DFT results

Formula, System, Functional, Remark, Average cation Bader charge in cation layer 7 [e], Average cation Bader charge in cation layer 8 [e], Average cation Bader charge in cation layer 9 [e], Average cation Bader charge in cation layer 10 [e]
ferroelectric o-phase (Pca21) Hf₀.₅Zr₀.₅O₂ (001) layer between two grounded N-terminated TiN (111) contacts, "t = 10 cation planes, cation-ordered alloy, rock-salt TiN strained to lattice-match the film, sharp single-domain model, P measured from the cubic fluorite phase, layers counted from the interface P points away from", r²SCAN+rVV10, not checked against measurements; an electrode reconstructed, 2.67, 2.67, 2.67, 2.60